First-principles data

At the r2SCAN+U+rVV10 shifted to the HSE06 gap level, chromium tin fluoride (CrSn$_2$F$_6$) (C2/c) shows a refractive index along the b axis at 589 nm of 1.85, a refractive index for 589 nm light polarised parallel to the a-axis of 1.89 and a n(589 nm, E ⊥ ab) of 1.91. According to r2SCAN, Rb2Hf3OF12 (R-3m) has a K/μ of 1.76, a speed of sound (longitudinal) of 4.32 km s⁻¹, a shear sound velocity of 2.45 km s⁻¹, an average elastic wave velocity v$_m$ of 2.73 km s⁻¹, a Debye temperature T$_D$ of 336 K and a lower limit of lattice thermal conductivity of 0.88 W/(m K). According to r2SCAN, Ca1 Cu1 S1 Se2 Tb1 (Cmcm) has an energy separation ΔE to the next valence band of 0.00 eV. According to r2SCAN, TaFeRuPt intermetallic (Pmmm) has a nearest-neighbour Fe–Pt distance of 2.67 Å and a nearest-neighbour Ta–Ru distance of 2.67 Å. According to r2SCAN, thulium cobalt phosphide (Tm$_6$Co$_{30}$P$_{19}$) (P$\bar{6}$) has an average atomic basin volume of thulium from Bader analysis of 12.8 Å³, an average atomic basin volume of cobalt from Bader analysis of 10.3 Å³ and an average atomic basin volume of phosphorus from Bader analysis of 13.7 Å³. At the r2SCAN level, zinc niobium fluoride (ZnNbF$_6$) (P$\bar{1}$) shows a VBM offset between the two spin channels of 4.48 eV and an absolute difference between majority- and minority-spin CBM energies of 0.48 eV. According to r2SCAN+U, Mn3 O24 P6 Sb2 V1 (R3) has a modulus of the V atomic spin moment with SO coupling of 0.83 μB and a net spin moment with SOC of 2.00 μB per formula unit. At the r2SCAN level, Zr$_2$Pd$_2$Bi intermetallic (P4/mbm) shows an absorptive part of the interband relative permittivity at 0.5 eV of 34, an absorptive part of the interband relative permittivity at 0.75 eV of 38, an absorptive part of the interband relative permittivity at 1 eV of 53, an absorptive part of the interband relative permittivity at 1.25 eV of 36, an absorptive part of the interband relative permittivity at 1.5 eV of 31 and an absorptive part of the interband relative permittivity at 2 eV of 25. According to r2SCAN+U+rVV10, RbFeBr3 (C2/c) has an electron effective mass m* of 6.20 mₑ. According to r2SCAN shifted to the HSE06 gap, Ag1 Al2 As1 O6 (C2/c) has a refractive index for 589 nm light polarised parallel to the a-axis of 1.71, a refractive index along the b axis at 589 nm of 1.73 and a n(589 nm, E ⊥ ab) of 1.76. At the r2SCAN level, Y$_3$Mg$_9$Ag$_2$ intermetallic (Immm) shows a plasma energy ħω_p of 3.38 eV, a root-mean-square Fermi velocity of 4.04 ×10⁵ m/s, a product of resistivity and mean free path of 19.7 ×10⁻¹⁶ Ω m², a minimum plasma energy ħω_p of 3.17 eV, a ħω_p (max) of 3.74 eV and a ρ × λ (best axis) of 18.7 ×10⁻¹⁶ Ω m². At the r2SCAN+U shifted to the HSE06 gap level, sodium molybdenum fluoride (Na$_2$MoF$_5$) (C2/c) shows a long-wavelength refractive index of 1.47, an electronic contribution to the dielectric constant of 2.15, an index of refraction n for 589 nm light of 1.48, a long-wavelength birefringence of 0.022, a birefringence Δn at 589 nm of 0.021 and an Abbe value of 57. At the r2SCAN level, Zr$_2$Co$_2$Pt intermetallic (P4/mbm) shows a partial DOS of Zr 4d states at E$_F$ per eV and Zr atom of 0.74, a partial DOS of Co 3d states at E$_F$ per eV and Co atom of 0.46 and a partial DOS of Pt 5d states at E$_F$ per eV and Pt atom of 0.17. According to r2SCAN, NbCo$_5$ intermetallic (Cmmm) has a density of states at the Fermi energy of 0.60 per eV per atom. At the r2SCAN level, magnesium hydroxide fluoride (P2$_1$2$_1$2$_1$) shows a calculated direct band gap of 6.54 eV. According to r2SCAN, La$_2$CoNi intermetallic (P2$_1$/m) has an EFG V$_{zz}$ (Co) of 1.42 ×10²¹ V/m², an EFG asymmetry parameter η at the Co site of 0.06, a Co quadrupolar coupling magnitude of 14.4 MHz, a Co NQR frequency ν$_{NQR}$ (highest line) of 3.08 MHz, an EFG V$_{zz}$ (Ni) of 2.52 ×10²¹ V/m² and an EFG asymmetry parameter η at the Ni site of 0.80. According to r2SCAN, Ir$_7$Zn intermetallic (Fm$\bar{3}$m) has an iridium 5d occupation number per atom of 7.9, a centre of gravity of the occupied Ir 5d states with respect to the Fermi energy of -3.57 eV, a zinc 3d occupation number per atom of 10 and a centre of gravity of the occupied Zn 3d states with respect to the Fermi energy of -7.17 eV. According to r2SCAN+rVV10, hexagonal trisodium bismuthide (P6$_3$/mmc) has a basal-plane hole effective mass of 0.96 mₑ and a hole mass parallel to the c-axis of 3.3 mₑ. According to r2SCAN, LiTaF6 (Fm-3m) has a non-SOC r2SCAN band gap of 6.95 eV. At the r2SCAN level, Zr$_4$AuZn intermetallic (P4/mmm) shows a wavelength of the dip in reflectivity of 570 nm and a minimum reflectance of the dip of 55 %. According to r2SCAN, Nb$_3$Rh intermetallic (Pm$\bar{3}$n) has an absorptive part of the interband relative permittivity at 0.5 eV of 109, an absorptive part of the interband relative permittivity at 0.75 eV of 83, an absorptive part of the interband relative permittivity at 1 eV of 62, an absorptive part of the interband relative permittivity at 1.25 eV of 54, an absorptive part of the interband relative permittivity at 1.5 eV of 55 and an absorptive part of the interband relative permittivity at 2 eV of 36. According to r2SCAN, ScPd$_4$In intermetallic (C2/m) has a scandium 3d occupation number per atom of 1.7, a centre of gravity of the occupied Sc 3d states with respect to the Fermi energy of -2.70 eV, a palladium 4d occupation number per atom of 9.4, a centre of gravity of the occupied Pd 4d states with respect to the Fermi energy of -2.93 eV, an indium 5s occupation number per atom of 1.1 and a centre of gravity of the occupied In 5s states with respect to the Fermi energy of -6.44 eV. According to r2SCAN, tantalum manganese nitride (Ta$_3$Mn$_3$N) (I4$_1$md) has an average Ta Bader charge of 0.91 e, an average Mn Bader charge of -0.28 e and an average N Bader charge of -1.88 e. According to r2SCAN, Ti4Nb3 (I4/mmm) has a ΔH$_f$ of 0.05 eV/atom.